When a near-interface Si vacancy in Si2N2O/Si(001) (on the Si side, 9.0 Å from interface 2, site with 4 Si nearest neighbors, Fermi level at the Si valence band maximum, Si reservoir) is calculated with HSE06 (remark: one site in one model; not checked against measurements), the defect formation energy E_f for q = +2 is 4.03 eV. We ran rev-vdW-DF2 on NH adsorbed on Rh(211) precovered with 9.4 NH per nm² (1.07 nm² cell) (remark: this method missed its lab check on clean surfaces) and found that its formation energy (reference species: NH3(g), H2(g)) is 1.11 eV and its adsorption energy difference from the bare surface (positive if weaker) is 1.35 eV. When an O vacancy near the interface of SiO2 on 4H-SiC(1-100) (1.3 Å into the amorphous SiO2 from interface 1, at a site bonded to 2 Si, Fermi level at the VBM of 4H-SiC, against O2 molecules) is calculated with HISS (remark: one site in one model; its rebonding leaves an atom further out short of a bond; not converged with the cell's size; not checked against measurements), the defect formation energy E_f for q = +2 is 5.15 eV. We ran r2SCAN on interstitial O near the interface of amorphous Al2O3 on amorphous InGaZnO4 (4.1 Å into the amorphous InGaZnO4 from interface 2, bonded to 1 Ga + 1 O + 1 Zn at charge 0, bonded to 1 Al + 2 In + 1 Zn at charge -2, Fermi level at the VBM of amorphous InGaZnO4, against O2 molecules) (remark: one site in one model; not converged with the cell's size; its depth differs with its charge; not checked against measurements) and found that its defect formation energy E_f for q = -1 is 1.62 eV. When CH3CHI adsorbate on Ru(0001) predosed with 0.6 p-cymene per square nanometre (1.59 nm² cell, cymene: p-cymene) is calculated with RPBE//rev-vdW-DF2 (remark: the same calculation in rev-vdW-DF2 missed its lab check on clean surfaces), the formation energy taking CH4(g), HI(g) and H2(g) as reference states is 3.36 eV. When oxygen interstitial close to the SiO2/Si3N4 interface (interface 2, 1.5 Å deep in a-Si3N4, charge +2 with 3 Si neighbours, charge -2 with 2 Si neighbours, Fermi energy at the a-Si3N4 valence-band top, O2-molecule reservoir) is calculated with HISS (remark: one site in one model; not checked against measurements), the defect formation energy E_f for q = 0 is -0.29 eV. We ran r²SCAN+rVV10//rev-vdW-DF2 on CH3C(CH3)NC(CH2)NCH(CH2)CH2 adsorbed on Ni/Si-terminated NiSi(010) (axes b < a < c) (remark: the same calculation in rev-vdW-DF2 missed its lab check) and found that its formation energy taking CH4(g), NH3(g) and H2(g) as reference states is 6.82 eV. When CH3CH2CH2C adsorbed on the Co/Si termination of CoSi2(110) is calculated with r²SCAN+rVV10//rev-vdW-DF2 (remark: the same calculation in rev-vdW-DF2 missed its lab check), the formation energy (reference species: CH4(g), H2(g)) is 2.91 eV.